Computed values

| formula | space group | case | functional | remark | result |
|---|---|---|---|---|---|
| amorphous In-Ga-Zn oxide (In:Ga:Zn = 5:1:3) | - | O atom (bonded to 1 In, 1 Ga and 2 Zn; 2.89 Å from the defect) at an O vacancy (charge 0; the missing O was bonded to 2 In and 2 Zn; nearest metals Zn at 1.7 Å, Zn at 1.8 Å, In at 2.4 Å, In at 2.7 Å and Zn at 2.7 Å) | r2SCAN | such values missed their lab check; a learned potential made the glass | C_Q(¹⁷O) 2.52 MHz; η$_{Q}$ 0.60 |
| an O vacancy in amorphous InGaZnO4 of low density (5.53 g/cm³) | - | 168-atom sample no. 1, Fermi level at the conduction band minimum, against ½O2 | HSE06 | a learned potential made the glass; not checked against measurements | formation energy E^f[X^q] of the lowest-energy site, q = +2 2.44 eV; formation energy E^f[X^q] of the lowest-energy site, q = 0 2.55 eV |
| diamond cubic Si | Fd$\bar{3}$m | substitutional carbon dopant next to a substitutional tellurium dopant, charge state 0 | r2SCAN | such values missed their lab check; one k-point can split like atoms by about 0.3 eV; the frozen core may make Si's shifts 10 to 20% too large | Si 2p core-electron binding energy shift ΔCEBE referenced to defect-free bulk (initial-state model, mean of 3 atoms at a distance of 2.5 Å from the defect centre) 0.19 eV; initial-state Si 2p core-level binding energy shift relative to the pristine crystal for an atom 3.4 Å from the defect center 0.57 eV; Si 2p core-electron binding energy shift ΔCEBE referenced to defect-free bulk (initial-state model, mean of 2 atoms at a distance of 3.5 Å from the defect centre) 0.54 eV; Si 2p core-electron binding energy shift ΔCEBE referenced to defect-free bulk (initial-state model, mean of 5 atoms at a distance of 3.8 Å from the defect centre) 0.05 eV; Si 2p core-electron binding energy shift ΔCEBE referenced to defect-free bulk (initial-state model, mean of 3 atoms at a distance of 4.6 Å from the defect centre) -0.25 eV |
| an antiparallel bilayer of HfSe2 in AbC AcB stacking | - | at +2% biaxial strain, sites lettered from the bottom, anions in capitals | HSE06 on r2SCAN+rVV10 geometries | not checked against measurements | electrostatic potential offset Δφ of the upper layer relative to the lower (averaged over atomic positions) 31.3 mV |
| Si(CH3)(N(C(CH3)(NCH(CH3)2))(CH(CH3)2)) adsorbed on Co(0001) | - | - | rev-vdW-DF2 | - | total net Bader charge summed over the adsorbate atoms 0.17 e; adsorption-induced work function change at a coverage of one adsorbate per 1.33 nm² -1.47 eV; highest harmonic wavenumber of the adsorbate 3093 cm⁻¹ |
| sapphire (Al$_{2}$O$_{3}$) | - | carbon-for-oxygen substitution, charge state -2, free-carrier scattering neglected, defect concentration 1 × 10²⁰ cm⁻³, directionally averaged | r2SCAN + T-matrix and Boltzmann transport | this method missed its lab check on dopants that give free carriers; the defect's scattering is probably a little low; the change in the bonds probably reaches beyond the atoms calculated | lattice thermal conductivity κ$_{L}$ at 300 K including only the force-constant perturbation of the defect 33.9 W m⁻¹ K⁻¹ |
| amorphous In-Zn-O with In:Zn = 1:1 | - | In atom (bonded to 5 O; 3.26 Å from the defect) at interstitial H (charge -1; as a hydroxyl; nearest metals Zn at 2.5 Å, In at 2.6 Å, In at 2.7 Å, Zn at 2.8 Å and In at 2.8 Å) | LAK on r2SCAN geometries | such values missed their lab check, which had only other elements; a learned potential made the glass; it may ionize in a larger cell; metals trap two of the electrons, and in HSE06 such forms are almost never as stable as charge +1; includes a lasting rearrangement of the glass | ¹¹⁵In quadrupolar coupling constant C_Q 177 MHz |
| clean (110) surface of tungsten | - | reaction Hf(MeCp)2Me(OMe) → C14H19HfO* + H* (by C-H scission; Hf(MeCp)2Me(OMe) = methoxo(methyl)bis(methylcyclopentadienyl)hafnium) at a full inhibitor layer of butanal (bound by butanal → C4H7O* + ½ H2; 4.0 per nm²), 1.48 nm² surface unit cell | rev-vdW-DF2//r2SCAN+rVV10 | not checked against measurements | TS energy relative to separated reactants 1.38 eV; energy barrier with respect to the adsorbed state 2.01 eV; increase in TS energy caused by the inhibitor, relative to the uninhibited surface, each at its best site 3.78 eV |
| aqueous conversion of [Ge(C3H4O3)(OH)2(H2O)] (trigonal bipyramidal, singlet, ligand bound by 1 alcohol O and 1 carboxyl O) to [Ge(C3H5O3)(OH)3] (tetrahedral, singlet, ligand bound by 1 alcohol O, protonated at carboxyl O) | - | balanced by liquid water; ligand, in any protonation state: L-lactate | LC-ωPBE-D3(BJ)/SMD//B3LYP-D4 with no outer waters | not checked against measurements | standard free energy change ΔG° at 25 °C 7.0 kJ/mol |
| SiH$_{4}$(ads) → SiH$_{3}$(ads) + H(ads) on Mo(110) at an O precoverage of 8.0 nm⁻² | - | 1.12 nm² surface supercell | RPBE//rev-vdW-DF2 | not checked against measurements; the layer rearranges into a higher form than its reference, and a lower one may exist; an adsorbed state may be short-lived; it may split as it lands | energy change of the surface reaction, each species adsorbed on its own 0.24 eV |
| dissociation of SO$_{2}$(OH) into SO(OH) and O in the gas phase | - | - | ωB97M-V//ωB97X-D3(BJ) | not checked against measurements | bond strength (BDE, 0 K) 3.71 eV |
| zinc-blende SiGe | F$\bar{4}$3m | nitrogen-for-silicon substitution, ordered compound, not a random alloy, M$_{tot}$(q = 0) = 1 μB, M$_{tot}$(q = -1) = 0 μB, q = -1 in a local, not global, energy minimum | HSE06 | the same atoms are lower as another defect | generalised configuration coordinate offset ΔQ between the 0 and -1 charge states 0.65 amu^½ Å; maximum atomic displacement between charge states 0 and -1 0.02 Å |
| monoclinic ZrO$_{2}$ | - | gold-for-zirconium substitution, lowest-energy structure taken separately for each charge | r2SCAN | not checked against measurements | min eig(P$_{ij}$), elastic dipole tensor, q = -1, E$_{F}$ − E$_{VBM}$ = 0 (positive for expansion) 0.4 eV; middle of the three eigenvalues of the elastic dipole P, charge state q = -1, Fermi level pinned at the VBM, P > 0 for expansion 5.2 eV; largest eigenvalue of the defect force-dipole tensor at charge -1, with the Fermi level at the valence band edge (positive when the defect expands the lattice) 11.0 eV |
| SiF$_{4}$ on the rutile TiO$_{2}$ (110) surface, bare | - | coverage 0.87 × 10¹⁴ cm⁻², molecular state | r2SCAN+rVV10 | at best metastable, as a reacted form is lower in r2SCAN+rVV10 | shortest adsorbate–surface F–Ti distance 2.44 Å; largest adsorption-induced change in Si-F bond length 0.019 Å |
| wurtzite AlN with Zn on 8.33% of the cation sites and Ti on 8.33% of the cation sites | - | (0001) film at -1% biaxial strain, one quasi-random Al40Zn4Ti4N48 cell | r2SCAN+rVV10 | - | effective CN of Al 4.0; mean bond length around Al 1.880 Å; effective CN of Zn 4.0; mean bond length around Zn 2.015 Å; effective CN of Ti 4.0; mean bond length around Ti 1.914 Å |
| one-layer-thick 2D MoS$_{2}$ | - | one impact of a neutral 5 eV H atom, θ = 0° from the surface normal, impact parameters b$_{1}$ = 1.44 Å and b$_{2}$ = 1.89 Å (both top-layer S), T$_{slab}$ = 0 K, depth = 0 at the topmost host atom, negative above | r2SCAN molecular dynamics | one trajectory, not a mean | depth of the projectile at t = 0.3 fs -2.66 Å; depth of the projectile at t = 2.3 fs -2.03 Å; depth of the projectile at t = 4.3 fs -1.40 Å; depth of the projectile at t = 6.3 fs -0.77 Å; depth of the projectile at t = 8.3 fs -0.14 Å; depth of the projectile at t = 10.5 fs 0.49 Å |
| reaction HN(CH3)2* → N(CH3)2* + H* on Si-terminated ZrSi2(021) (axes c < a < b) | - | - | harmonic transition-state theory on RPBE//rev-vdW-DF2 | - | 200 °C forward rate constant, log10(k/s⁻¹) 6.1; 300 °C forward rate constant, log10(k/s⁻¹) 7.3; 400 °C forward rate constant, log10(k/s⁻¹) 8.2; 300 °C reverse rate constant per site at unit coverages, log10(k/s⁻¹) 0.3; log10 of the reactive uptake coefficient per gas-surface collision at T = 300 °C -8.9 |
| gas-phase dissociative ionization e⁻ + Mo(C4H6)(CO)2 → Mo(CO)2⁺ + 1,3-C4H6 + 2 e⁻ | - | ligand: butadiene | B2GP-PLYP-D3(BJ)//ωB97X-D3(BJ) | not checked against measurements | thermodynamic threshold energy at 0 K 10.38 eV |
| bare (100) face of TiN | - | reaction RuCp2 → C10H9Ru* + H* (by C-H scission, with the H going to the surface's N; RuCp2 = bis(cyclopentadienyl)ruthenium) at a full inhibitor layer of aniline (bound by aniline → C6H6N* + ½ H2; 4.5 per nm²), 1.78 nm² supercell, gas pressure 10 Pa | transition-state theory on r2SCAN+rVV10 | not checked against measurements; from a constrained structure, not a true saddle; its electronic state is in doubt; the final products' energy is unknown; with estimated vibrations | common logarithm of the net per-site reaction rate in s⁻¹ at 150 °C, competition from other reactions ignored -49.4; common logarithm of the net per-site reaction rate in s⁻¹ at 250 °C, competition from other reactions ignored -39.9; common logarithm of the net per-site reaction rate in s⁻¹ at 350 °C, competition from other reactions ignored -33.4 |
| C1 W1 | P$\bar{6}$m2 | randomly placed W vacancies, c = 2.9/100 per lattice site, or 6% relative to W sites only | PBEsol | - | minimum interatomic distance r$_{min}$ for W-W pairs 2.79 Å; minimum interatomic distance r$_{min}$ for W-C pairs 2.09 Å; minimum interatomic distance r$_{min}$ for C-C pairs 2.60 Å |
| clean (0001) surface of ruthenium | - | tetraisopropoxohafnium adsorbed on a full inhibitor layer of butanethiol (bound by BuSH → C4H9S* + ½ H2; 5.7 per nm²), 1.57 nm² surface unit cell | transition-state theory on rev-vdW-DF2//r2SCAN+rVV10 | not checked against measurements; with estimated vibrations | base-10 logarithm of the rate constant for desorption of the intact molecule in s⁻¹ at 150 °C 12.6 |
| bare RuAl(110) | - | surface Ru atom (bonded to H, 6 Al and 4 Ru, and to Ge of the adsorbate; 0.1 Å above the adsorbate-free surface's top heavy atom; one of 2 alike) beside reacted GeH4 (split into GeH2 (on Ru) and 2 × H (on Ru)), coverage 1.00 per nm² | r2SCAN+rVV10 | other products may be lower | d(Ru–H) 1.76 Å; shortest Ru–Al bond 2.58 Å; Ru-Al bond length (max) 2.66 Å; shortest Ru-Ru bond distance 2.94 Å; Ru-Ru bond length (max) 3.05 Å; distance from surface Ru to the bonded Ge atom of the adsorbate 2.48 Å |
| amorphous phase of In-Ga-Zn-O with 1:3:2 cation stoichiometry | - | O atom (bonded to 1 In, 1 Ga and 1 Zn; to 1 In, 2 Ga and 1 Zn without the defect; 3.07 Å from the defect) at an O vacancy (charge +2; the missing O was bonded to 1 In, 1 Ga and 1 Zn; nearest metals Zn at 2.4 Å, In at 2.5 Å, Ga at 2.8 Å, Zn at 3.1 Å and Zn at 3.3 Å) | LAK on r2SCAN geometries | such values missed their lab check; a learned potential made the glass | C_Q(¹⁷O) -3.57 MHz |
| SiH$_{2}$OCH(CH$_{2}$N(CH$_{3}$)$_{2}$)(CH$_{3}$)(ad) → dmap(ad) + SiH$_{2}$(ad) on the Ni/Si termination of NiSi(111) | - | dmap: 1-dimethylamino-2-propoxide | RPBE//rev-vdW-DF2 | - | activation energy from the adsorbed reactant 0.07 eV |